formula	space group	case	method	remark	result
cadmium telluride	-	interstitial H atom	r²SCAN	-	binding energy of one added H atom -1.96 eV; volume that one added H atom takes up 19.2 Å³; change of the cell's net moment with one H atom added 0.73 μB
orthorhombic Mn5GeSi2	Cmcm	interstitial H atom	r²SCAN	-	binding energy of one added H atom -0.03 eV; volume that one added H atom takes up -0.3 Å³; change of the cell's net moment with one H atom added -0.16 μB; net moment lost on adding one H atom 0.16 μB
orthorhombic Ca3Ag2Ga9	Immm	interstitial H atom	r²SCAN	-	binding energy of one added H atom -0.44 eV; volume that one added H atom takes up 5.1 Å³; change of the cell's net moment with one H atom added 0.00 μB
chalcopyrite magnesium silicon phosphide	-	interstitial H atom	r²SCAN	-	binding energy of one added H atom -1.68 eV; volume that one added H atom takes up 14.5 Å³; change of the cell's net moment with one H atom added 1 μB
delta-gadolinium pyrosilicate	Pnma	interstitial H atom	r²SCAN	-	binding energy of one added H atom -2.42 eV; volume that one added H atom takes up 1.3 Å³; change of the cell's net moment with one H atom added 1 μB
hexagonal Pt2PbSn	P-6m2	interstitial H atom	GGA-PBEsol	-	binding energy of one added H atom -0.58 eV; volume that one added H atom takes up 6.5 Å³; change of the cell's net moment with one H atom added 0.00 μB
orthorhombic DyNi4Si	Cmmm	interstitial H atom	r²SCAN	4f moments left out	binding energy of one added H atom 0.20 eV; volume that one added H atom takes up 2.7 Å³; change of the cell's net moment with one H atom added 0.00 μB
YAlSi	Cmcm	interstitial H	r²SCAN	in a cell of 12 atoms	binding energy of one added H atom -0.18 eV; volume that one added H atom takes up 2.2 Å³
orthorhombic LaUPt2	Pmmn	interstitial H atom	r²SCAN	-	binding energy of one added H atom 0.34 eV; volume that one added H atom takes up 2.1 Å³; change of the cell's net moment with one H atom added 0.20 μB
hexagonal Zr3Os3BP2	P-62m	interstitial H atom	GGA-PBEsol	-	binding energy of one added H atom -0.18 eV; volume that one added H atom takes up 3.0 Å³; change of the cell's net moment with one H atom added 0.00 μB
orthorhombic CeRhAuSi	Cmcm	interstitial H atom	r²SCAN	-	binding energy of one added H atom 0.09 eV; volume that one added H atom takes up 0.8 Å³; change of the cell's net moment with one H atom added 0.02 μB
Th5Pd2Au	I4/mcm	interstitial H	r²SCAN	-	binding energy of one added H atom 0.78 eV; volume that one added H atom takes up 3.3 Å³; change of the cell's net moment with one H atom added 0.00 μB
tephroite (manganese(II) orthosilicate)	-	interstitial H atom	r²SCAN+U	-	binding energy of one added H atom -1.96 eV; volume that one added H atom takes up 1.5 Å³; change of the cell's net moment with one H atom added 1 μB
cubic CoRhGa2	Fm-3m	interstitial H atom	r²SCAN	-	binding energy of one added H atom -1.03 eV; volume that one added H atom takes up 4.8 Å³; change of the cell's net moment with one H atom added 0.05 μB
orthorhombic Fe7Pd6	Pbam	interstitial H atom	r²SCAN	in a cell of 26 atoms	binding energy of one added H atom -0.12 eV; volume that one added H atom takes up 3.5 Å³
Nb3Sb4Te3	Im-3m	interstitial H	r²SCAN	-	binding energy of one added H atom -0.22 eV; volume that one added H atom takes up 4.1 Å³; change of the cell's net moment with one H atom added 0.00 μB
monoclinic Zr6N5	C2/m	interstitial H atom	r²SCAN	-	binding energy of one added H atom 0.43 eV; volume that one added H atom takes up -0.5 Å³; change of the cell's net moment with one H atom added 0.00 μB
tetragonal Sc8RuPd5Cu2	P4/nmm	interstitial H atom	r²SCAN	-	binding energy of one added H atom 1.10 eV; volume that one added H atom takes up -0.3 Å³; change of the cell's net moment with one H atom added 0.95 μB
tetragonal Sc2MgZrAs4	I4/mmm	interstitial H atom	r²SCAN	-	binding energy of one added H atom -0.94 eV; volume that one added H atom takes up 2.1 Å³; change of the cell's net moment with one H atom added 0.00 μB
tetragonal Ir3Si	I4/mcm	interstitial H atom	BEEF-vdW	-	binding energy of one added H atom -0.79 eV; volume that one added H atom takes up 3.0 Å³; change of the cell's net moment with one H atom added 0.00 μB
AuZnGa	F-43m	interstitial H	r²SCAN	sensitive to the k-mesh	binding energy of one added H atom -0.67 eV
monoclinic Zr32N43	C2/m	interstitial H atom	r²SCAN	-	binding energy of one added H atom 1.43 eV; volume that one added H atom takes up 3.1 Å³; change of the cell's net moment with one H atom added 0.00 μB
monoclinic BeInAlSiN4	Pc	interstitial H atom	r²SCAN	may include the filling of a band	binding energy of one added H atom -2.36 eV
keithconnite (Pd20Te7)	-	interstitial H atom	r²SCAN	-	binding energy of one added H atom -0.22 eV; volume that one added H atom takes up 5.9 Å³; change of the cell's net moment with one H atom added 0.00 μB